Calculations on AuVZr2 [P4/mmm] with r²SCAN yield an interband contribution to ε2 at 3 eV of 17 and an interband contribution to ε2 at 5 eV of 9.0.

With r2SCAN+rVV10, we obtain for PtSe [R-3m] an average Bader volume of Pt of 18.1 Å3 and an average Bader volume of Se of 21.2 Å3.

With r²SCAN, we obtain for AuLa2Si [P21/m] a Drude plasma frequency of 2.55 eV, a vF,rms of 2.47 ×10⁵ m/s, a ρ·λ of 20.4 ×10⁻¹⁶ Ω m², a smallest intraband plasma frequency of 2.28 eV, a ħω_p (max) of 2.78 eV and a product of bulk resistivity and mean free path (ρ0λ) along the optimal axis of 18.1 ×10⁻¹⁶ Ω m².

Calculations on Sc3Mg2Pt3 [P63/mcm] with r²SCAN yield a zz component of the Sc electric-field-gradient tensor in its principal axis system of 2.56 ×10²¹ V/m², a quadrupole asymmetry parameter for scandium of 0.76, an unsigned quadrupole coupling constant (QCC) of Sc of 13.6 MHz, a highest ν_NQR(Sc) of 2.74 MHz, a zz component of the Mg electric-field-gradient tensor in its principal axis system of 0.07 ×10²¹ V/m² and a quadrupole asymmetry parameter for magnesium of 0.00.

Calculations on Sb6O15S2 [Ccc2] with HSE06 yield a calculated energy band gap of 4.6 eV.

With r²SCAN, we obtain for NiZr3Sc3Te2 [P-62m] a real part of the dielectric function at 633 nm of -0.33 and an imaginary permittivity ε″ at 633 nm of 16.

With r2SCAN+rVV10, we obtain for Ir2SnSe5 [P2/m] a tin 5s occupation number per atom of 1.4, a normalized first moment of the occupied Sn 5s projected density of states about the VBM of -7.51 eV, a tin 5p occupation number per atom of 2.2, an iridium 5d occupation number per atom of 7.8, a normalized first moment of the occupied Ir 5d projected density of states about the VBM of -3.09 eV and a selenium 4p occupation number per atom of 4.3.

With r²SCAN, we obtain for Pd4CaP3 [P4/mmm] (remark: metallic, and in good metals electrons carry most of the heat) a B/G ratio of 2.94, a longitudinal wave velocity of 5.25 km s⁻¹, a transverse elastic wave velocity vt of 2.54 km s⁻¹, an average speed of sound of 2.86 km s⁻¹, a Debye characteristic temperature of 336 K and a κL,min of 0.90 W/m-K.

With r²SCAN, we obtain for PbAgF4 [I4/mcm] a shortest Ag–F bond length of 2.10 angstrom and a shortest Pb–F bond length of 2.53 angstrom.

With r²SCAN, we obtain for RhYP [P-6m2] an unscreened plasma energy of the conduction electrons of 5.05 eV, a lowest bare plasma energy over all polarisations of 2.60 eV, a lowest plasmon energy ħω_pl of 3.08 eV, an interband transition threshold of 0.48 eV, a width of the transparency window above the plasmon of 0.00 eV and a −Re(ε)/Im(ε) at a wavelength of 633 nm of 0.42.

With r²SCAN, we obtain for YbTlFr2F6 [Fm-3m] a valence-band effective DOS at 300 K of 1.6e+20 cm⁻³, a valence-band separation Ev1 − Ev2 within the VBM spin channel of 0.09 eV and an absolute VBM↑–VBM↓ separation of 0.33 eV.

With r²SCAN, we obtain for AlPdO2 [P63/mmc] a shortest Al–O bond length of 1.89 angstrom and a shortest Pd–O bond length of 2.03 angstrom.

With r2SCAN+rVV10, we obtain for Sr5P4 [Cmce] a distance between nearest phosphorus atoms of 2.31 angstrom and a shortest Sr–P bond length of 3.03 angstrom.

With r²SCAN, we obtain for PdV12Si3 [Pmmm] a modulus of rigidity (G) of 98.9 GPa, a Young's modulus of 254 GPa, a Poisson ratio of 0.29, a volumetric mass density of 6.40 g/cm^3, a bulk modulus B of 199 GPa and a universal anisotropy index A^U of 0.05.

Calculations on Fe3(BO3)F3 [P63/m] with r2SCAN+U shifted to the HSE06 gap yield a n⊥c (λ = 589 nm) of 1.71 and a c-axis refractive index at 589 nm of 1.67.

With r²SCAN, we obtain for CoMgSc4 [F-43m] a volumetric mass density of 3.42 g/cm^3.

Calculations on CuNi4Ba2Si4 [C2/m] with r²SCAN yield an elastic modulus c11 of 164 GPa, an elastic modulus c12 of 11.4 GPa, an elastic modulus c13 of 50.5 GPa, an elastic modulus c22 of 158 GPa, an elastic modulus c23 of 55.6 GPa and an elastic modulus c33 of 109 GPa.

Calculations on LaO4N [Pcca] with r2SCAN+rVV10 shifted to the HSE06 gap yield a RI at 589 nm (along a) of 1.85, a refractive index for 589 nm light polarised parallel to the b-axis of 1.99 and a c-axis refractive index at 589 nm of 1.86.

With r²SCAN, we obtain for Co3Cs2S4 [Ibam] a conduction-band effective mass of 2.50 m_e.

Calculations on Ag6NbF12 [R-3] with r²SCAN yield a ρλ along the worst axis of 473 ×10⁻¹⁶ Ω m² and a current spin polarisation P of -97 %.

With r²SCAN, we obtain for Ga3Ir2Sr2 [C2/m] a Fermi-level DOS including spin-orbit effects of 0.45 per eV per atom.

Calculations on InTbBa3S6 [R-3c] with r2SCAN+rVV10 shifted to the HSE06 gap yield a n⊥c (λ = 589 nm) of 2.41 and a c-axis refractive index at 589 nm of 2.52.

Calculations on FeP4 [P21/c] with HSE06 yield a calculated smallest valence-to-conduction band separation at the same k-point of 1.83 eV and a calculated band gap with SOC of 1.39 eV. Experimentally, FeP4 (monoclinic, P21/c) has a band gap of 0.32 eV (300 K, thermal gap, twice the resistivity activation energy, resistivity vs temperature).

Calculations on RaLuSi4N7 [P63mc] with HSE06 yield a calculated energy band gap of 4.3 eV.

With r²SCAN, we obtain for Zn3Ir4Zr2 [C2/m] a Fermi-level DOS including spin-orbit effects of 0.40 per eV per atom and a cohesion energy calculated with SO coupling of 5.17 eV atom⁻¹.

Calculations on BiAcO4 [I41/a] with r²SCAN yield a conduction-band effective mass of 0.42 m_e.

With r2SCAN+rVV10, we obtain for La2Te2S [Ibam] a K0 of 53 GPa.

With r2SCAN+U+rVV10, we obtain for TcNiI6 [P-31m] a maximum spin moment within an atomic sphere of 2.26 Bohr magnetons.

With r2SCAN+rVV10, we obtain for PuBi2Cs2S6 [C2/m] a V/N of 32 Å³/atom.

Calculations on SnCuAs [P3m1] with r²SCAN yield a formation energy of 0.1 eV atom⁻¹.

With r²SCAN, we obtain for Ni2FeCa4C5 [C2/m] a modulus of rigidity (G) of 35.1 GPa, a Young's modulus of 92.0 GPa, a Poisson ratio of 0.31, a volumetric mass density of 3.43 g/cm^3, a bulk modulus B of 79.9 GPa and a universal anisotropy index A^U of 2.8.

With r²SCAN, we obtain for ZnSc2La [Immm] a site-averaged Sc spin moment (incl. induced contributions) of 0.41 Bohr magnetons.